Simulation summary

wurtzite GaN (space group P63mc), Ga on N's site, charge 0, spin 1, about C3v symmetry, nucleus: Ga with 4 Ga at 2.22 to 2.31 Å, part of the defect and with the most spin
functional: hybrid DFT (HSE06)
remark: the isotropic part lacks core polarization
isotropic ⁶⁹Ga hyperfine coupling a: -97.0 MHz
axial ⁶⁹Ga hyperfine coupling b (A∥ = a + 2b): -69.3 MHz